Within HSE06, Si substituting for Hf complexed with Sc substituting for Hf (SiHf–ScHf) in polar orthorhombic hafnia in Pca2<sub>1</sub>, #29 (charge -2, spin 1/2, about C1 symmetry, nucleus: O with 3 Hf at 2.07 to 2.18 Å, 2.58 Å from the atom with the most spin) (remark: the electron may be partly the host's own) is found to have a ¹⁷O A-tensor eigenvalue of smallest magnitude of -20.6 MHz, a ¹⁷O HFC principal value A<sub>ii</sub> (second largest in magnitude) of -20.6 MHz, a ¹⁷O A-tensor eigenvalue of largest magnitude of -30.9 MHz and a core-polarisation term of the isotropic ¹⁷O HFCC of 2.16 MHz.